wurtzite zinc(II) oxide, substitutional nitrogen on the oxygen site neighboring substitutional copper on the zinc site, charge 0, spin 1, about C1 symmetry, nucleus: Zn with 1 N at 1.96 Å and 3 O at 1.97 to 2.00 Å, 3.16 Å from the atom with the most spin
functional: r2SCAN on HSE06 geometries
remark: the isotropic part lacks core polarization
isotropic hyperfine coupling constant of ⁶⁷Zn: -10.4 MHz
Zn-67 anisotropic HFCC A_dip (A∥ = A_iso + 2A_dip): 1.30 MHz

IGZO in P2/m, no. 10, substitutional technetium on the gallium site, Ga and Zn ordered in rows, charge +3, spin 1/2, about Cs symmetry, nucleus: Zn with 4 O at 1.91 to 2.07 Å, 3.34 Å from the atom with the most spin, mean of 2 alike
functional: HSE06
remark: the isotropic part lacks core polarization
isotropic hyperfine coupling constant of ⁶⁷Zn: 1.51 MHz
Zn-67 anisotropic HFCC A_dip (A∥ = A_iso + 2A_dip): 0.14 MHz

diamond cubic silicon, substitutional zinc neighboring substitutional zinc, charge -1, spin 1/2, about C2h symmetry, nucleus: Zn with 3 Si at 2.33 to 2.38 Å and 1 Zn at 2.87 Å, part of the defect, 2.38 Å from the atom with the most spin, mean of 2 alike
functional: HSE06
remark: probably depends on the cell's size; the isotropic part lacks core polarization
isotropic hyperfine coupling constant of ⁶⁷Zn: -15.4 MHz
Zn-67 anisotropic HFCC A_dip (A∥ = A_iso + 2A_dip): 6.07 MHz